SiO2 (C222_1, #20) was studied in PBE0@PBE, where its computed E_gap equals 8.29 eV. As measured, SiO2 (phase not stated) has a band gap of 8.8 eV.
The (010) surface of ScGaN2 (Pmmn, #59) (9.0-Å-thick slab) was studied in GGA-PBE, where its surface energy per unit area equals 0.85 J/m^2.
Ge_{Al} in wurtzite AlN (P6_3mc, #186) (1-in-24 replacement) was studied in vdW-DF-cx (remark: doubtful: it includes the strain energy of another functional's geometry), where its substitution energy E_sub equals 4.98 eV.
The (11-20) surface of Ge5Si2C3 (R3m, #160) (6.9-Å-thick slab) was studied in r²SCAN, where its computed E_gap equals 0.28 eV.
Within GGA-PBEsol, Ga_{Al} in Al2Cu (P-3m1, #164) (1-in-18 replacement) is found to have a near-Fermi-level density of states (DOS, window half-width ≈ 0.4 eV) of 0.263 states/eV per atom.
Within GGA-PBEsol, a sheet of Cd2AsPO6 is found to have a computed E_gap of 1.32 eV.
The (001) surface of HfSnSe4 (I4_1/a, #88) (6.9-Å-thick slab) was studied in GGA-PBE (remark: doubtful), where its near-Fermi-level density of states (DOS, window half-width ≈ 0.2 eV) equals 0.487 states/eV per atom.
Bi_{Si} (site 1 of 6) in BaLaAuSi3 (Amm2, #38) (1-in-12 replacement) was studied in r²SCAN, where its substitution energy E_sub equals 0.14 eV.